DFT results

Task: estimate the hybrid DFT (HSE06) result for a near-interface oxygen interstitial in SiO2/4H-SiC(11-20) (1.7 Å into the 4H-SiC from interface 2, bonded to 3 Si at charge +2, bonded to 1 C + 1 Si at charge -2) (remark: one site in one model; a metastable level; includes a wider rearrangement of the stack; this method missed its lab check).
Answer: fixed-geometry -1 → -2 level above the valence-band edge of 4H-SiC 3.49 eV, relaxation energy after the vertical transition from charge -1 to -2 0.53 eV, fixed-geometry -2 → -1 level above the valence-band edge of 4H-SiC 2.34 eV, relaxation energy after the vertical transition from charge -2 to -1 0.62 eV and configuration coordinate displacement ΔQ for the -1/-2 transition 1.2 amu^½ Å